amorphous In-Ga oxide (In:Ga = 1:1), O atom (bonded to 2 In and 1 Ga; 2.91 Å from the defect) at an O vacancy (charge +2; the missing O was bonded to 3 In and 1 Ga; nearest metals Ga at 2.0 Å, In at 2.3 Å, In at 2.5 Å, In at 2.7 Å and In at 3.3 Å) by DFT-r2SCAN (remark: such values missed their lab check; a learned potential made the glass) => ¹⁷O NMR quadrupolar coupling parameter C_Q 5.18 MHz, asymmetry parameter η of the electric field gradient tensor 0.16
amorphous In-Ga-Zn oxide (In:Ga:Zn = 5:1:3), O atom (bonded to 3 In and 1 Zn; 3.27 Å from the defect) at interstitial H (charge -1; as H on metal; nearest metals Zn at 1.7 Å, In at 2.0 Å, In at 3.0 Å, Zn at 3.1 Å and In at 3.5 Å) by LAK on r²SCAN geometries (remark: such values missed their lab check; a learned potential made the glass; usually not the lowest form at this charge) => ¹⁷O NMR quadrupolar coupling parameter C_Q 3.09 MHz
a-InGaZnO4, O atom (bonded to 2 Ga and 1 Zn; 3.91 Å from the defect) at an O vacancy holding two H (charge +2; as one H on metal and a hydroxyl; the missing O was bonded to 2 In and 1 Ga; nearest metals Ga at 1.8 Å, In at 2.1 Å, In at 3.0 Å, Ga at 3.7 Å and Ga at 3.7 Å) by DFT-r2SCAN (remark: such values missed their lab check; a learned potential made the glass) => ¹⁷O NMR quadrupolar coupling parameter C_Q 5.45 MHz, asymmetry parameter η of the electric field gradient tensor 0.79
amorphous In-Ga-Zn oxide (In:Ga:Zn = 1:3:2), O atom (bonded to 1 In and 2 Ga; 2.98 Å from the defect) at interstitial H (charge +1; as a hydroxyl; nearest metals Zn at 2.5 Å, In at 2.5 Å, Ga at 2.5 Å, Zn at 2.6 Å and In at 2.7 Å) by DFT-r2SCAN (remark: such values missed their lab check; a learned potential made the glass) => ¹⁷O NMR quadrupolar coupling parameter C_Q 5.41 MHz, asymmetry parameter η of the electric field gradient tensor 0.17
a-In–Ga–Zn–O with cation ratio In:Ga:Zn = 1:1:2, O atom (bonded to 1 In and 3 Zn at 1.91 to 2.13 Å), pristine, quenched model 5 by HSE06 on r²SCAN geometries (remark: such values missed their lab check; a learned potential made the glass) => ¹⁷O NMR quadrupolar coupling parameter C_Q -2.27 MHz
amorphous In-Ga oxide (In:Ga = 3:1), O atom (bonded to 3 In; 3.70 Å from the defect) at an O vacancy (charge +2; the missing O was bonded to 3 In and 1 Ga; nearest metals In at 2.4 Å, In at 2.4 Å, In at 2.7 Å, Ga at 3.0 Å and Ga at 3.5 Å) by HSE06 on r²SCAN geometries (remark: such values missed their lab check; a learned potential made the glass; includes a lasting rearrangement of the glass) => ¹⁷O NMR quadrupolar coupling parameter C_Q 4.47 MHz
amorphous In-Zn oxide (In:Zn = 1:3), O atom (bonded to 1 In and 3 Zn; 3.91 Å from the defect) at an O vacancy (charge +2; the missing O was bonded to 1 In and 3 Zn; nearest metals Zn at 2.0 Å, Zn at 2.3 Å, In at 2.6 Å, Zn at 2.7 Å and Zn at 3.3 Å) by HSE06 on r²SCAN geometries (remark: such values missed their lab check; a learned potential made the glass) => ¹⁷O NMR quadrupolar coupling parameter C_Q 0.90 MHz
a-In–Ga–Zn–O with cation ratio In:Ga:Zn = 2:2:1, O atom (bonded to 4 In; 3.74 Å from the defect) at interstitial H (charge +1; as a hydroxyl; nearest metals Zn at 2.5 Å, Zn at 2.6 Å, Ga at 2.7 Å, In at 2.7 Å and In at 2.9 Å) by HSE06 on r²SCAN geometries (remark: such values missed their lab check; a learned potential made the glass) => ¹⁷O NMR quadrupolar coupling parameter C_Q -2.14 MHz
amorphous In-Ga-Zn oxide (In:Ga:Zn = 2:1:2), O atom (bonded to 2 In and 1 Zn at 2.06 to 2.12 Å), defect-free, quenched sample 1 by r²SCAN with semicore states (remark: such values missed their lab check; a learned potential made the glass) => ¹⁷O NMR quadrupolar coupling parameter C_Q -2.99 MHz
a-In2O3, O atom (bonded to 4 In at 2.18 to 2.35 Å), pristine, quenched model 2 by DFT-r2SCAN (remark: such values missed their lab check; a learned potential made the glass; the sign means little, as η is near 1) => ¹⁷O NMR quadrupolar coupling parameter C_Q 2.71 MHz, asymmetry parameter η of the electric field gradient tensor 0.90
a-In–Ga–Zn–O with cation ratio In:Ga:Zn = 2:3:1, O atom (bonded to 3 Ga; 2.95 Å from the defect) at interstitial H (charge -1; as H on metal; nearest metals In at 1.8 Å, In at 2.1 Å, Ga at 2.9 Å, In at 3.0 Å and Ga at 3.4 Å) by DFT-r2SCAN (remark: such values missed their lab check; a learned potential made the glass; usually not the lowest form at this charge) => ¹⁷O NMR quadrupolar coupling parameter C_Q 5.54 MHz, asymmetry parameter η of the electric field gradient tensor 0.11
a-In–Ga–Zn–O with cation ratio In:Ga:Zn = 2:1:3, O atom (bonded to 1 In and 3 Zn; 3.59 Å from the defect) at an O vacancy (charge +2; the missing O was bonded to 1 In, 1 Ga and 2 Zn; nearest metals Zn at 2.1 Å, Zn at 2.2 Å, In at 2.4 Å, Ga at 2.5 Å and In at 3.0 Å) by HSE06 on r²SCAN geometries (remark: such values missed their lab check; a learned potential made the glass) => ¹⁷O NMR quadrupolar coupling parameter C_Q -1.72 MHz